Al1 As3 In3 Sb1 in Pmm2, No. 25, point defect V_Sb⁰, 32-atom supercell, elemental reference states | BEEF-vdW (remark: doubtful: it includes the strain energy of another functional's geometry) | formation energy: 2.29 eV
Al2 As1 In2 Sb3 in P-4m2, No. 115, point defect Sb_In⁰, 32-atom supercell, elemental reference states | HSE06 hybrid DFT (remark: doubtful: it includes the strain energy of another functional's geometry) | formation energy: 1.93 eV